Computed values

formula; symmetry; case; theory; remark; result
4H-CSi; -; pair made of a H interstitial and vanadium on the Si site, 4H polytype, charge +2, C3v symmetry, local vibrational mode: the only one found about its light atoms, mainly a stretch of C-H; DFT (r2SCAN); further local modes may be missing; "ν_harm 3133 cm^-1; harmonic frequency with the defect's H replaced by D 2284 cm^-1; harmonic frequency with ¹³C replacing one ¹²C atom 1.09 Å from the defect's H 3126 cm^-1"
gas-phase reaction SnCl3(OCH2CF3) → SnCl3 + OCH2CF3; -; -; a collision-limit estimate on ωB97M(2)//PBE0-D3(BJ); not checked against measurements; "log10 of the upper-bound first-order rate constant (s⁻¹) in the high-pressure limit at 200 °C -15.3; log10 of the upper-bound first-order rate constant (s⁻¹) in the high-pressure limit at 300 °C -9.1; log10 of the upper-bound first-order rate constant (s⁻¹) in the high-pressure limit at 400 °C -4.8"
gaseous WI5; -; name: tungsten pentaiodide; binary-encounter-Bethe (BEB) theory on Hartree-Fock orbitals with an ωB97M-V threshold; "not checked against measurements; its ionization threshold is unsure; Hartree-Fock's electronic state may differ from DFT's"; "total ionization cross section at an incident electron energy of 70 eV 29.1 Å²; total ionization cross section at an incident electron energy of 100 eV 26.7 Å²; total ionization cross section at an incident electron energy of 200 eV 19.5 Å²; total ionization cross section at an incident electron energy of 500 eV 10.8 Å²; total ionization cross section at an incident electron energy of 1000 eV 6.36 Å²"
HfO2(-111) (monoclinic, clean surface); -; ordered monolayer of the phosphonic acid C10H6F17O3P (R-PO(OH)2 → RPO3H* + H*, R = 1H,1H,2H,2H-perfluorodecyl, H* on a surface anion); rev-vdW-DF2; "this kind of calculation missed its lab check; at one density or more, protons moved, so the layer isn't quite the equation's product"; grafting density σ with the lower energy per molecule (tested at 2.29 and 3.44) 2.29 molecules/nm²
N-substituted Mo(111) (one host atom replaced in the top layer); -; N moves off-site on relaxation; rev-vdW-DF2; -; "N height above the topmost atoms of the clean surface -0.48 Å; N offset from the lattice site 1.10 Å; minimum N–Mo interatomic distance 2.05 Å; Bader charge of the nitrogen atom -1.26 e; largest atomic displacement in the host lattice 0.19 Å"
Sn(CF3) → Sn + CF3 (gas phase); -; -; B2GP-PLYP-D3(BJ)//ωB97X-D3(BJ); "not checked against measurements; an atom's spin-orbit lowering may be too small"; energy required to break the bond at T = 0 K 2.27 eV
clean (111) surface of iridium; -; "F atom (bonded to Ir of the surface; one of 3 alike) of reacted ClF3 (split into Cl (on Ir) and 3 × F (on Ir)), adsorbed at a surface density of 0.98 × 10¹⁴ per cm²"; PBEsol ΔSCF on r2SCAN+rVV10 geometries; "its lab check passed, but had no case like this; other products may be lower"; F 1s binding energy (referenced to the Fermi level, calibrated to one measured line) 681.99 eV
clean β-Si3N4(0001) surface; -; "surface N atom (bonded to H and 2 Si; 0.3 Å below the adsorbate-free surface's top heavy atom) beside reacted HBr (split into Br (on Si) and H (on N)), adsorbed at a surface density of 0.67 × 10¹⁴ per cm²"; r2SCAN on r2SCAN+rVV10 geometries; "the surface is metastable, as it has a lower form; other products may be lower"; "N Bader charge (ground state) -1.97 e; Q_Bader of N (final state, incl. core-hole charge) -1.58 e"
thermal ALD of NiSi on Ni/Si-terminated NiSi(111) from NiCp2, then SiH3CH3; -; doses: 10 Pa for 2 s then 100 Pa for 10 s, with 5 s purges; a mean-field microkinetic model on rev-vdW-DF2 (worse than guessing on published processes); "this model missed its lab check; the model has no sink for the precursor's carbon, so any that stays limits growth; no growth of NiSi, with solid C favoured; that may be false, as this functional puts deposition too far uphill; not yet steady"; "net Ni loading per cycle at T = 300 °C 0.00 atoms/nm²; net Si loading per cycle at T = 300 °C 0.075 atoms/nm²"
otherwise H-passivated Si(110) surface; -; reaction SiH2Cl2(g) → SiH2Cl* + Cl* (dissociative adsorption) at two top atoms that surface each other across a trough (bare Si and bare Si), slab model with a 1.25 nm² lateral cell; transition-state theory on HSE06-D3(BJ)//r2SCAN+rVV10; "r2SCAN+rVV10 missed its lab check on barriers; a lower path may exist"; "log₁₀ of the first-order rate constant for reaction from the adsorbed state, in s⁻¹, at 800 °C 10.0; log₁₀ of the first-order rate constant for reaction from the adsorbed state, in s⁻¹, at 1000 °C 10.3"
single SnTe sheet adopting the SnS crystal structure; -; at -2% strain along the zigzag axis with the other axis held, in a form with no polar shift, on the polar form's lattice; DFT (r2SCAN); not checked against measurements; energy measured from that of the polar phase 31.93 meV per 4-atom cell
hydrogen-terminated Ge(110) surface; -; reaction GeCl2(g) + H* → GeHCl2* (insertion in a surface bond) at a surface Ge atom, slab model with a 1.36 nm² lateral cell; ωB97M-V//r2SCAN+rVV10 with a CCSD(T) cluster correction; not checked against measurements; "precursor-state adsorption energy before reaction (negative = bound) -0.48 eV; overall reaction energy, from the separated reactants to the product -1.09 eV"
α-Al2O3; R-3c; C interstitial, q = +1, S = 1/2, approximately C1 symmetry; r2SCAN on HSE06 geometries; this charge is never the stable one; "N↑ − N↓ summed over all Al atoms 0.03 electrons; N↑ − N↓ summed over all C atoms 0.73 electrons; N↑ − N↓ summed over all O atoms 0.24 electrons"
gaseous Nb(NH2)3⁻; -; quartet, anion of: triamidoniobium; ωB97X-D3(BJ); a ground state's spin is unsure; zero point energy (ZPE) 1.941 eV
bare Cu(111); -; "reaction RuO4 → RuO3* + O* at a full inhibitor layer of ethanol (bound by EtOH → C2H5O* + ½ H2; 4.7 per nm²), 1.48 nm² cell, gas at 10 Pa"; transition-state theory on optB88-vdW//r2SCAN+rVV10; "not checked against measurements; from a constrained structure, not a true saddle; the inhibitors move aside, over an unknown barrier; with estimated vibrations"; "Arrhenius activation energy for reaction from the adsorbed state (250 °C) 0.14 eV; log10 of the rate constant from the adsorbed state in s⁻¹ at 250 °C 11.9; log10(forward TOF / s⁻¹) at 250 °C, without the back reaction 4.3"
Ru; P63/mmc; close-packed steps (A and B in turn) on the (0001) surface, unreconstructed, one layer high, from the vicinal (01-16) surface with terraces 7.0 Å wide, mean of two alternating steps; DFT (PBEsol); -; "decrease in step formation energy per step period upon structural relaxation 103 meV; number of missing neighbors within 3.15 Å per step period, in excess of those of the terraces 2; unit cell length along the step edge 2.69 Å; step height h 2.12 Å"
amorphous InGaZnO4 of low density (5.53 g/cm³); -; "O atom (bonded to 1 In and 2 Ga; to 1 In, 2 Ga and 1 Zn without the defect; 3.93 Å from the defect) at interstitial H (charge -1; as H on metal; nearest metals Ga at 1.7 Å, Zn at 1.8 Å, Zn at 2.1 Å, Zn at 3.3 Å and Ga at 3.7 Å)"; HSE06 on r2SCAN geometries; "such values missed their lab check; a learned potential made the glass; usually not the lowest form at this charge; includes a lasting rearrangement of the glass"; ¹⁷O quadrupolar coupling constant C_Q 3.72 MHz
reaction Ta(N(CH3)2)3(NH)* → Ta(N(CH3)2)2(NH)* + N(CH3)2* on N-terminated ε-TaN(10-11); -; -; RPBE//rev-vdW-DF2; this method puts whole depositions too far uphill; reaction energy relative to isolated adsorbed species, without coadsorbate interactions -1.05 eV
gas-phase dissociative ionization e⁻ + HfCl3(NEt2) → HfCl2(NEt2)⁺ (rearranged) + Cl + 2 e⁻; -; -; PBE0-D3(BJ)//ωB97X-D3(BJ); not checked against measurements; thermochemical threshold at 0 K 11.55 eV
Hf5NiSn3; P63/mcm; cell and coordinates from the r²SCAN meta-GGA; DFT (r2SCAN); -; Fermi velocity averaged over the Fermi surface 3.29 ×10⁵ m/s
MgO; -; H interstitial, q = +1, without phonon-carrier scattering; r2SCAN + T-matrix and Boltzmann transport; "this method missed its lab check on dopants that give free carriers; the defect's scattering is probably a little low"; "number density of defects degrading the 300 K lattice thermal conductivity by 10% 3.8e+19 per cm³; number density of defects degrading the 300 K lattice thermal conductivity by 50% 5.6e+20 per cm³"
the aqueous cleavage of the Si-N bond of Si(OH)2-NH in the ring Si(OH)2NH(SiH2NH)3 (a cluster model of silicon nitride) by HF; -; 3 further explicit waters, etchant at 1 mol/L, an alternative to the lowest path found, associative path; ωB97M-V/SMD//B3LYP-D4; "this method missed its lab check; ωB97M-V's Si-N barriers are far below those from measured etch rates"; overall free-energy barrier ΔG‡ (25 °C, largest climb from the reactants or any earlier minimum) 56.1 kJ mol⁻¹
the gas-phase reaction WH2Cp2 → WCp2 + H2; -; -; a collision-limit estimate on ωB97M-V//PBE0-D3(BJ) with Lindemann falloff; "not checked against measurements; the products need a change of spin"; log10 of the upper-bound rate coefficient in s⁻¹ (300 °C, 100 Pa N2 buffer gas) 3.2
SiH3OC(CH3)(CHC(CH3)(O))(ads) → SiH2OC(CH3)(CHC(CH3)(O))(ads) + H(ads) on Pt(111); -; -; r2SCAN+rVV10//rev-vdW-DF2; "the same calculation in rev-vdW-DF2 missed its lab check; it probably has a faster way to split; the saddle is mainly another motion than the bond's breaking; the top lies below the separated reactants or products"; apparent activation energy relative to the gas-phase reactant -1.63 eV
gaseous MoO2H; -; name: hydridodioxomolybdenum; ωB97X-D3(BJ); -; "harmonic vibrational wavenumber (mode 1 of 6, in increasing order) 338 cm^-1; harmonic vibrational wavenumber (mode 2 of 6, in increasing order) 466 cm^-1; harmonic vibrational wavenumber (mode 3 of 6, in increasing order) 663 cm^-1; harmonic vibrational wavenumber (mode 4 of 6, in increasing order) 1032 cm^-1; harmonic vibrational wavenumber (mode 5 of 6, in increasing order) 1089 cm^-1; harmonic vibrational wavenumber (mode 6 of 6, in increasing order) 1944 cm^-1"
interstitial Al atom in a-SiOₓ (x = 1.75); -; net charge +3, Fermi energy at midgap, cell average over ground-state sites; r2SCAN+rVV10 on r2SCAN geometries; "not checked against measurements; the glass is a bond-switching model"; "solution energy relative to bulk Al 5.96 eV; formation energy with μ_Al set to the energy of an isolated Al atom 2.22 eV"
gaseous TeO2Br⁻; -; singlet, anion of: bromodioxotellurium; ωB97X-D3(BJ); -; "central atom–ligand distance d(Te–O) 1.796 Å; Te–Br separation 2.658 Å; smallest angle between Te–Br and Te–O bonds at the same Te atom 101 °; maximum Br-Te-O angle 102 °; ∠O–Te–O 108 °"
B2 ScRu; Pm-3m; r2SCAN structure; DFT (PBEsol); -; ρλ at constant λ 6.20 ×10⁻¹⁶ Ω m²
wurtzite Al0.75Sc0.25N with Y on 12.5% of the cation sites; -; stress-free, one quasi-random Al30Sc12Y6N48 cell, single domain; DFT (r2SCAN); not checked against measurements; "elastic constant C11 276 GPa; elastic constant C12 144 GPa; elastic constant C13 126 GPa; elastic constant C33 205 GPa; elastic constant C44 95 GPa"
a-InGaZnO (In:Ga:Zn = 1:1:4); -; "In atom (bonded to 5 O; 2.87 Å from the defect) at an O vacancy holding one H (charge +1; as H on metal; the missing O was bonded to 4 Zn; nearest metals Zn at 2.1 Å, Zn at 2.3 Å, Zn at 2.4 Å, Zn at 2.6 Å and Zn at 3.3 Å)"; DFT (r2SCAN); "such values missed their lab check, which had only other elements; a learned potential made the glass; includes a lasting rearrangement of the glass"; "¹¹⁵In quadrupole coupling C_Q (eQV_zz/h) -212 MHz; EFG asymmetry parameter η 0.24"
gaseous SiCl2(NH2); -; name: amidodichlorosilicon; ωB97M-V//ωB97X-D3(BJ); -; "energy of the optimised cation relative to the vertically ionised molecule -1.32 eV; ΔE for anion relaxation from the neutral equilibrium structure -1.11 eV"
aqueous cleavage of the Si-Si bond of SiH-Si across the dimer of a nine-atom cage cut from Si(100) and capped with H (a cluster model of silicon) by HF; -; reactants plus 3 explicit H2O, etchant conc. 1 M, direct non-adduct route; LC-ωPBE-D3(BJ)/SMD//B3LYP-D4; "this method missed its lab check; rough, as its top isn't a saddle"; "overall free-energy barrier ΔG‡ (25 °C, largest climb from the reactants or any earlier minimum) 115.8 kJ mol⁻¹; base-10 logarithm of the per-bond Eyring rate in s⁻¹ at 25 °C and an etchant concentration of 1 mol L⁻¹ -7.5"